DFT results

r2SCAN run on monoclinic Pt3Si finished: L* = 80, CIELAB red-green coordinate a* = -1, b* value = 4, colour coordinate C* (CIELAB) = 5
r2SCAN run on trigonal In7Sn2 in P-31m, no. 162 finished: L* = 95, CIELAB red-green coordinate a* = 0.00, b* value = 0.00, colour coordinate C* (CIELAB) = 0.00
r2SCAN run on theta-tantalum mononitride in P-6m2, no. 187 finished: L* = 70, CIELAB red-green coordinate a* = 0.00, b* value = -1, colour coordinate C* (CIELAB) = 1
r2SCAN run on monoclinic Ag8Zn4In in C2/m, no. 12 finished: L* = 89, CIELAB red-green coordinate a* = 0.00, b* value = 3, colour coordinate C* (CIELAB) = 3
r2SCAN run on hexagonal Hf4InC2Se in P-6m2, no. 187 finished: L* = 75, CIELAB red-green coordinate a* = -2, b* value = 5, colour coordinate C* (CIELAB) = 5
r2SCAN run on hexagonal BaYPd8B2 in P6/mmm, no. 191 finished: L* = 80, CIELAB red-green coordinate a* = -3, b* value = 7, colour coordinate C* (CIELAB) = 8
r2SCAN run on orthorhombic TaPd2Cu in Pmmn, no. 59 finished: L* = 79, CIELAB red-green coordinate a* = 0.00, b* value = 1, colour coordinate C* (CIELAB) = 1
r2SCAN run on tetragonal Sr2Zn4GaSn3 in P-4m2, no. 115 finished: L* = 78, CIELAB red-green coordinate a* = -1, b* value = -3, colour coordinate C* (CIELAB) = 4
r2SCAN run on orthorhombic Pd3GaAs in Pmc21, no. 26 finished: L* = 79, CIELAB red-green coordinate a* = 2, b* value = 1, colour coordinate C* (CIELAB) = 2
r2SCAN+rVV10 run on rhombohedral CdZnAsBr in R3m, no. 160 finished: L* = 58, CIELAB red-green coordinate a* = 1, b* value = -1, colour coordinate C* (CIELAB) = 1
r2SCAN run on orthorhombic CeNi in Cmcm, no. 63 finished: L* = 79, CIELAB red-green coordinate a* = 1, b* value = 0.00, colour coordinate C* (CIELAB) = 1
r2SCAN+rVV10 run on orthorhombic Ba2AgAs3 in Fmmm, no. 69 finished: L* = 71, CIELAB red-green coordinate a* = -3, b* value = 3, colour coordinate C* (CIELAB) = 4
r2SCAN run on trigonal Pa2AsN2 in P-3m1, no. 164 finished: L* = 73, CIELAB red-green coordinate a* = -3, b* value = 3, colour coordinate C* (CIELAB) = 4
r2SCAN run on orthorhombic CaLaPdSi3 in Fmmm, no. 69 finished: L* = 74, CIELAB red-green coordinate a* = -3, b* value = 3, colour coordinate C* (CIELAB) = 4
r2SCAN run on orthorhombic GdPa2O6 in Immm, no. 71 finished: L* = 42, CIELAB red-green coordinate a* = 0.00, b* value = -5, colour coordinate C* (CIELAB) = 5
r2SCAN run on orthorhombic Zr6C2O in Pnnm, no. 58 finished: L* = 71, CIELAB red-green coordinate a* = 3, b* value = 2, colour coordinate C* (CIELAB) = 4
r2SCAN run on tetragonal CaZn2Si2 in P4/nmm, no. 129 finished: L* = 75, CIELAB red-green coordinate a* = 1, b* value = -8, colour coordinate C* (CIELAB) = 8
r2SCAN run on Sc3CuAl3Sn2 in P-62m finished: L* = 78, CIELAB red-green coordinate a* = 2, b* value = 4, colour coordinate C* (CIELAB) = 4
r2SCAN run on Pd8AgBi2 in C2/m finished: L* = 82, CIELAB red-green coordinate a* = 1, b* value = 2, colour coordinate C* (CIELAB) = 2
r2SCAN run on orthorhombic BaSr2Au4 in Immm, no. 71 finished: L* = 73, CIELAB red-green coordinate a* = -6, b* value = 1, colour coordinate C* (CIELAB) = 6
r2SCAN run on BaZn2Si2 in I4/mmm finished: L* = 77, CIELAB red-green coordinate a* = 0.00, b* value = -3, colour coordinate C* (CIELAB) = 3
r2SCAN+rVV10 run on tetragonal Ba2Pd4AuBi3 in P-4m2, no. 115 finished: L* = 73, CIELAB red-green coordinate a* = 3, b* value = 11, colour coordinate C* (CIELAB) = 11
r2SCAN run on ScCoIrB2 in I-4m2 finished: L* = 77, CIELAB red-green coordinate a* = -2, b* value = 3, colour coordinate C* (CIELAB) = 4
r2SCAN run on monoclinic Y2MoCoSi2C in Cm, no. 8 finished: L* = 74, CIELAB red-green coordinate a* = 1, b* value = 0.00, colour coordinate C* (CIELAB) = 1
r2SCAN run on monoclinic HfCuAu4 in C2/m, no. 12 finished: L* = 71, CIELAB red-green coordinate a* = 1, b* value = -5, colour coordinate C* (CIELAB) = 6
r2SCAN run on SrZn2Ge2 in I4/mmm finished: L* = 77, CIELAB red-green coordinate a* = 4, b* value = -4, colour coordinate C* (CIELAB) = 6
r2SCAN run on Sc2RuPdC in P4/mmm finished: L* = 70, CIELAB red-green coordinate a* = 6, b* value = 4, colour coordinate C* (CIELAB) = 7
r2SCAN run on orthorhombic VMo5 in Cmmm, no. 65 finished: L* = 81, CIELAB red-green coordinate a* = -1, b* value = 1, colour coordinate C* (CIELAB) = 1
r2SCAN+rVV10 run on orthorhombic ordered In2.5Ga0.5Bi in Pbam, no. 55 finished: L* = 93, CIELAB red-green coordinate a* = 0.00, b* value = 0.00, colour coordinate C* (CIELAB) = 0.00
r2SCAN run on cubic Ru2AlSn in Fm-3m, no. 225 finished: L* = 70, CIELAB red-green coordinate a* = -4, b* value = -4, colour coordinate C* (CIELAB) = 5
r2SCAN+rVV10 run on monoclinic Sr2AuSb2 in C2/m, no. 12 finished: L* = 72, CIELAB red-green coordinate a* = -3, b* value = 2, colour coordinate C* (CIELAB) = 4
r2SCAN run on La2Pt4ZnGa3 in P-4m2 finished: L* = 76, CIELAB red-green coordinate a* = 5, b* value = 10, colour coordinate C* (CIELAB) = 11